DFT results

YZnAsO (P4/nmm) by HSE06 => formation energy from the elements -2.0 eV atom⁻¹
Rh8Al5Ga3 (P1), ordering with P1 symmetry, 58% of pairs unlike by WC (remark: doubtful: it includes the strain energy of another functional's geometry) => formation energy from the elements -0.8 eV atom⁻¹
copper silver selenide (P6_3/mmc) by PET-MAD-S 1.6 (machine-learned potential) => formation energy from the elements -0.1 eV atom⁻¹
Zr2Sn3S6Se4 (P3m1) by rev-vdW-DF2 => formation energy from the elements -0.9 eV atom⁻¹
MgHf3N4 (Pm-3m) by r2SCAN => formation energy from the elements -1.8 eV atom⁻¹
Cu2Cr3NbS8 (R-3m) by HSE06 => formation energy from the elements -0.9 eV atom⁻¹
SrCaTe4 (P4/nbm) by BLYP+D3 (remark: doubtful: it includes the strain energy of another functional's geometry) => formation energy from the elements -1.2 eV atom⁻¹
In3Ga3P5As (P3m1) by PBEsol => formation energy from the elements -0.3 eV atom⁻¹
YTiF6 (Fm-3m) by r2SCAN => formation energy from the elements -4.0 eV atom⁻¹
MgCdHg4Zn2Te8 (Cm) by PBEsol => formation energy from the elements -0.3 eV atom⁻¹
AlPd6Te (P4/mmm) by PET-OMat-S (machine-learned potential) => formation energy from the elements -0.4 eV atom⁻¹
Fe3PdTe8 (C2/m) by MACE-MPA-0 (machine-learned potential) => formation energy from the elements -0.2 eV atom⁻¹
La2PdZnSb2O2 (P-4m2) by HSE06 (remark: doubtful: it includes the strain energy of another functional's geometry) => formation energy from the elements -2.0 eV atom⁻¹
SnPt2S2Se4 (P3m1) by rev-vdW-DF2 => formation energy from the elements -0.4 eV atom⁻¹
MgAu5P (P4/mmm) by MS-B86bl => formation energy from the elements -0.2 eV atom⁻¹
Ga5Al2N5Sb2 (R3m) by MACE-MPA-0 (machine-learned potential) => formation energy from the elements -0.4 eV atom⁻¹
Pb4HgS4Te (I4/m) by PBEsol => formation energy from the elements -0.4 eV atom⁻¹
Cs3NbO4 (Imm2) by LAK => formation energy from the elements -2.5 eV atom⁻¹
BaAu2O2 (I4_1/amd) by r2SCAN => formation energy from the elements -1.3 eV atom⁻¹
Sr2NiTaO6 (Fm-3m), ferromagnetic by PBEsol => formation energy from the elements -2.6 eV atom⁻¹
CsBe4P3 (P4/mmm) by MACE-MPA-0 (machine-learned potential) => formation energy from the elements -0.3 eV atom⁻¹
ZrAgSi2 (P4/nmm) by LDA (remark: doubtful: it includes the strain energy of another functional's geometry) => formation energy from the elements -0.4 eV atom⁻¹
MgBeMn2Te4 (Cm) by SevenNet-l3i5 (machine-learned potential) (remark: doubtful) => formation energy from the elements -0.3 eV atom⁻¹
CuRhF6 (P-31c) by GAM (remark: doubtful: it includes the strain energy of another functional's geometry) => formation energy from the elements -1.5 eV atom⁻¹
Co3Pt2Cu (C2/m) by vdW-DF-cx (remark: doubtful: it includes the strain energy of another functional's geometry) => formation energy from the elements 0.0 eV atom⁻¹
NbV2C (Cmcm) by r2SCAN => formation energy from the elements -0.4 eV atom⁻¹
AlB6As7 (R3) by WC => formation energy from the elements 0.0 eV atom⁻¹
TaMo2O8 (P-3m1) by LDA (remark: doubtful: it includes the strain energy of another functional's geometry) => formation energy from the elements -2.4 eV atom⁻¹
Ge2Sn2S3Te (Cm) by GAM (remark: doubtful: it includes the strain energy of another functional's geometry) => formation energy from the elements -0.1 eV atom⁻¹
HfCuGa2 (Cmcm) by GAM (remark: doubtful: it includes the strain energy of another functional's geometry) => formation energy from the elements -0.4 eV atom⁻¹
AgScTeS (I212121) by PET-OMat-S+D3(BJ) (machine-learned potential) => formation energy from the elements -0.9 eV atom⁻¹
La2NiAl4Ge2 (I4/mmm) by MACE-MPA-0 (machine-learned potential) => formation energy from the elements -0.6 eV atom⁻¹